First-principles data

amorphous Ga-Zn oxide (Ga:Zn = 2:1), O atom (bonded to 1 Ga and 2 Zn; 3.45 Å from the defect) at an O vacancy (charge 0; the missing O was bonded to 2 Ga and 1 Zn; nearest metals Ga at 1.5 Å, Ga at 1.6 Å, Zn at 2.4 Å, Zn at 3.1 Å and Ga at 3.2 Å); DFT (r2SCAN) (remark: such values missed their lab check; a learned potential made the glass); ¹⁷O QCC (C_Q): 4.36 MHz; quadrupole asymmetry parameter η: 0.25
a-In-Zn-O (cation ratio In:Zn = 5:1), O atom (bonded to 4 In; 3.95 Å from the defect) at an O vacancy holding one H (charge +1; as H on metal; the missing O was bonded to 3 In; nearest metals In at 1.9 Å, In at 2.0 Å, In at 2.1 Å, In at 3.6 Å and In at 3.7 Å); LAK on r²SCAN geometries (remark: such values missed their lab check; a learned potential made the glass; the sign means little, as η is near 1); ¹⁷O QCC (C_Q): -1.86 MHz
a-In-Zn-O (cation ratio In:Zn = 2:1), O atom (bonded to 2 In and 2 Zn; 3.77 Å from the defect) at an O vacancy holding two H (charge +2; as one H on metal and a hydroxyl; the missing O was bonded to 3 In and 1 Zn; nearest metals In at 2.1 Å, In at 2.1 Å, In at 2.6 Å, Zn at 2.9 Å and In at 3.2 Å); DFT (r2SCAN) (remark: such values missed their lab check; a learned potential made the glass); ¹⁷O QCC (C_Q): 1.40 MHz; quadrupole asymmetry parameter η: 0.61
amorphous oxide with a metal composition of In:Ga:Zn = 1:3:6, O atom (bonded to 2 In and 2 Zn; 3.69 Å from the defect) at interstitial H (charge -1; as H on metal; nearest metals Zn at 1.6 Å, Zn at 1.7 Å, Zn at 2.9 Å, Zn at 3.1 Å and Zn at 3.2 Å); LAK on r²SCAN geometries (remark: such values missed their lab check; a learned potential made the glass; usually not the lowest form at this charge; includes a lasting rearrangement of the glass); ¹⁷O QCC (C_Q): -1.84 MHz
a-In-Ga-O (cation ratio In:Ga = 2:1), O atom (bonded to 2 In and 1 Ga; 3.24 Å from the defect) at an O vacancy (charge +2; the missing O was bonded to 2 In and 1 Ga; nearest metals In at 2.0 Å, In at 2.1 Å, Ga at 2.4 Å, In at 2.9 Å and Ga at 3.4 Å); DFT (r2SCAN) (remark: such values missed their lab check; a learned potential made the glass; includes a lasting rearrangement of the glass); ¹⁷O QCC (C_Q): 5.20 MHz; quadrupole asymmetry parameter η: 0.43
amorphous oxide with a metal composition of In:Ga:Zn = 3:2:1, O atom (bonded to 2 Ga and 1 Zn at 1.86 to 1.93 Å), melt-quench model no. 7, without defects; HSE06 on r²SCAN geometries (remark: such values missed their lab check; a learned potential made the glass); ¹⁷O QCC (C_Q): 5.18 MHz
a-In-Ga-O (cation ratio In:Ga = 1:5), O atom (bonded to 1 In and 2 Ga; 3.77 Å from the defect) at interstitial H (charge -1; as a hydroxyl; nearest metals Ga at 2.2 Å, Ga at 2.4 Å, In at 2.7 Å, In at 3.0 Å and Ga at 3.2 Å); LAK on r²SCAN geometries (remark: such values missed their lab check; a learned potential made the glass; metals trap two of the electrons, and in HSE06 such forms are almost never as stable as charge +1; includes a lasting rearrangement of the glass; the sign means little, as η is near 1); ¹⁷O QCC (C_Q): 4.13 MHz
a-Ga-Zn-O (cation ratio Ga:Zn = 1:5), O atom (bonded to 4 Zn; 3.84 Å from the defect) at an O vacancy (charge +2; the missing O was bonded to 4 Zn; nearest metals Zn at 2.3 Å, Zn at 2.4 Å, Zn at 2.6 Å, Zn at 3.3 Å and Zn at 3.4 Å); DFT (r2SCAN) (remark: such values missed their lab check; a learned potential made the glass); ¹⁷O QCC (C_Q): -1.68 MHz; quadrupole asymmetry parameter η: 0.58
amorphous oxide with a metal composition of In:Ga:Zn = 2:3:1, O atom (bonded to 2 In, 1 Ga and 1 Zn; to 1 In, 1 Ga and 1 Zn without the defect; 3.40 Å from the defect) at an O vacancy with one H 2.9 Å away (charge -1; as H on metal; the missing O was bonded to 2 In and 2 Ga; the metals nearest to the vacant site are Zn at 0.9 Å, In at 2.2 Å, In at 2.4 Å, Ga at 2.6 Å and Zn at 3.4 Å); DFT (r2SCAN) (remark: such values missed their lab check; a learned potential made the glass; metals trap two of the electrons, and in HSE06 such forms are almost never as stable as charge +1); ¹⁷O QCC (C_Q): 3.34 MHz; quadrupole asymmetry parameter η: 0.67
amorphous In-Ga-Zn oxide (In:Ga:Zn = 1:4:1), O atom (neighbours Ga at 1.88 Å (which has 4 O), Ga at 1.92 Å (4 O), Ga at 1.95 Å (5 O); 2.45 Å from the defect) at an O vacancy holding one H (charge -1; as H on metal; the missing O was bonded to 2 Ga and 1 Zn; nearest metals Ga at 1.3 Å, Ga at 1.7 Å, Zn at 2.1 Å, Ga at 3.0 Å and Ga at 3.5 Å); HSE06 on r²SCAN geometries (remark: such values missed their lab check; a learned potential made the glass; metals trap two of the electrons, and in HSE06 such forms are almost never as stable as charge +1); ¹⁷O QCC (C_Q): 6.11 MHz; quadrupole asymmetry parameter η: 0.36
a-In-Ga-O (cation ratio In:Ga = 3:1), O atom (bonded to 2 In and 2 Ga at 1.93 to 2.27 Å), melt-quench model no. 8, without defects; HSE06 on r²SCAN geometries (remark: such values missed their lab check; a learned potential made the glass); ¹⁷O QCC (C_Q): 1.07 MHz
amorphous oxide with a metal composition of In:Ga:Zn = 2:1:3, O atom (bonded to 2 In, 1 Ga and 1 Zn; 3.83 Å from the defect) at interstitial H (charge -1; as H on metal; nearest metals Zn at 1.6 Å, In at 1.9 Å, Zn at 2.4 Å, Zn at 2.5 Å and Ga at 2.9 Å); HSE06 on r²SCAN geometries (remark: such values missed their lab check; a learned potential made the glass; usually not the lowest form at this charge); ¹⁷O QCC (C_Q): 3.53 MHz
a-Ga-Zn-O (cation ratio Ga:Zn = 5:1), O atom (neighbours Ga at 1.91 Å (which has 4 O), Ga at 1.92 Å (4 O), Ga at 1.95 Å (5 O); 1.63 Å from the defect) at an O vacancy (charge +2; the missing O was bonded to 2 Ga and 1 Zn; nearest metals Ga at 1.8 Å, Zn at 2.4 Å, Ga at 2.5 Å, Ga at 3.2 Å and Ga at 3.5 Å); LAK on r²SCAN geometries (remark: such values missed their lab check; a learned potential made the glass); ¹⁷O QCC (C_Q): 5.60 MHz; quadrupole asymmetry parameter η: 0.10
a-In-Zn-O (cation ratio In:Zn = 1:2), O atom (bonded to 1 In and 3 Zn; 2.92 Å from the defect) at an O vacancy holding one H (charge +1; as H on metal; the missing O was bonded to 4 Zn; nearest metals Zn at 1.9 Å, Zn at 1.9 Å, Zn at 2.0 Å, Zn at 2.5 Å and Zn at 3.5 Å); HSE06 on r²SCAN geometries (remark: such values missed their lab check; a learned potential made the glass; the sign means little, as η is near 1); ¹⁷O QCC (C_Q): -1.78 MHz
amorphous oxide with a metal composition of In:Ga:Zn = 3:1:1, O atom (bonded to 1 In, 1 Ga and 1 Zn; 1.72 Å from the defect) at interstitial H (charge -1; as a hydroxyl; nearest metals Ga at 2.4 Å, In at 2.5 Å, In at 2.6 Å, Ga at 2.9 Å and In at 3.1 Å); LAK on r²SCAN geometries (remark: such values missed their lab check; a learned potential made the glass; it may ionize in a larger cell; metals trap two of the electrons, and in HSE06 such forms are almost never as stable as charge +1; includes a lasting rearrangement of the glass); ¹⁷O QCC (C_Q): 4.83 MHz
amorphous oxide with a metal composition of In:Ga:Zn = 1:2:1, O atom (bonded to 1 In, 1 Ga and 1 Zn; 3.30 Å from the defect) at interstitial H (charge -1; as H on metal; nearest metals Ga at 1.6 Å, Zn at 2.1 Å, In at 2.8 Å, Zn at 3.0 Å and Zn at 3.2 Å); DFT (r2SCAN) (remark: such values missed their lab check; a learned potential made the glass; usually not the lowest form at this charge); ¹⁷O QCC (C_Q): 4.30 MHz; quadrupole asymmetry parameter η: 0.23
amorphous Ga2O3, O atom (bonded to 3 Ga; 3.37 Å from the defect) at interstitial H (charge -1; as H on metal; nearest metals Ga at 1.6 Å, Ga at 2.3 Å, Ga at 3.0 Å, Ga at 3.1 Å and Ga at 3.2 Å); HSE06 on r²SCAN geometries (remark: such values missed their lab check; a learned potential made the glass; usually not the lowest form at this charge); ¹⁷O QCC (C_Q): 4.35 MHz
a-In-Ga-O (cation ratio In:Ga = 1:2), O atom (bonded to 1 In and 2 Ga; to 2 In and 1 Ga without the defect; 1.89 Å from the defect) at an O vacancy holding one H (charge +1; as H on metal; the missing O was bonded to 3 Ga; nearest metals Ga at 1.9 Å, Ga at 1.9 Å, Ga at 2.6 Å, In at 3.2 Å and Ga at 3.3 Å); DFT (r2SCAN) (remark: such values missed their lab check; a learned potential made the glass); ¹⁷O QCC (C_Q): 5.71 MHz; quadrupole asymmetry parameter η: 0.45
a-Ga-Zn-O (cation ratio Ga:Zn = 1:1), O atom (bonded to 1 Ga and 3 Zn; 2.72 Å from the defect) at an O vacancy holding two H (charge 0; as two H on metals; the missing O was bonded to 2 Ga and 1 Zn; nearest metals Ga at 1.7 Å, Ga at 2.0 Å, Zn at 2.4 Å, Zn at 3.0 Å and Zn at 3.3 Å); HSE06 on r²SCAN geometries (remark: such values missed their lab check; a learned potential made the glass); ¹⁷O QCC (C_Q): 2.53 MHz